Simulation summary

- monoclinic HfO2 in P21/c, Fe on Hf's site, in its lowest form at each charge: DD-r²SCAN (remark: the spin is unsure; not checked against measurements) trap level Et − Ev (1−/0) 0.94 eV, rate of change with pressure of ET − EV for the (0/-1) level 11 meV/GPa, pressure coefficient of the (0/-1) transition level relative to the conduction band, as depth below the CBM -3 meV/GPa
- C-type yttrium oxide, Sr_Y, lattice site of multiplicity 8 and Wyckoff letter a, bonded to 6 O, bond lengths averaging 2.28 Å: r²SCAN with HSE06 band edges + a polaron self-interaction correction (remark: the host's gap may be too narrow; this method missed its lab check) trap level Et − Ev (1−/0) 1.03 eV, trap depth Ec − Et (1−/0) 4.62 eV
- polar orthorhombic zirconia, Y_Zr: r²SCAN with HSE06 band edges + a polaron self-interaction correction (remark: a charge may not be stable; less sure for a partly filled d or f shell; the host's gap may be too narrow; the carriers probably lie mostly on the host's atoms; this method missed its lab check) trap level Et − Ev (1−/0) 0.73 eV, trap depth Ec − Et (1−/0) 4.77 eV
- Dy2O3 in Ia-3, interstitial W: HSE (remark: a lower state may be missing; spin-orbit coupling matters here, and is left out; less sure for a partly filled d or f shell; the host's gap may be too narrow; this method missed its lab check) trap level Et − Ev (2+/3+) 3.15 eV, trap depth Ec − Et (2+/3+) 2.33 eV, trap level Et − Ev (1+/2+) 3.44 eV, trap depth Ec − Et (1+/2+) 2.03 eV, trap level Et − Ev (0/1+) 4.30 eV, trap depth Ec − Et (0/1+) 1.17 eV